* zincblende SiC, Mo_Si defect, 3C polytype, charge +1, spin 1/2, about D2d symmetry, nucleus: C with 4 Si at 1.88 to 1.89 Å, 3.63 Å from the atom with the most spin, mean of 4 alike: DD-PBE0 on HSE06 geometries ¹³C isotropic hyperfine parameter a_iso -0.78 MHz, b(¹³C) (where A∥ = a + 2b) 0.23 MHz, spin-up minus spin-down electron count in the atom's Voronoi cell 0.000 electrons
* C in Fd-3m, Co on C's site, charge -2, spin 3/2, about Td symmetry, nucleus: C with 4 C at 1.52 to 1.54 Å, 5.06 Å from the atom with the most spin, mean of 12 alike: r²SCAN on HSE06 geometries (remark: in a test radical the isotropic part was over 25% off the all-electron value) ¹³C isotropic hyperfine parameter a_iso 0.82 MHz, b(¹³C) (where A∥ = a + 2b) 0.27 MHz